Calculated properties

TASK predicts that C-for-O substitution with extra H near the interface of a-SiO2 capping a-InGaZnO4 (model 2) (6.6 Å into the a-InGaZnO4 from interface 1) (remark: one site in one model; a metastable level in HSE06; includes a wider rearrangement of the stack; the same calculation in HSE06 missed its lab check) has a +2/+1 CTL referenced to the VBM of amorphous InGaZnO4 of 1.37 eV.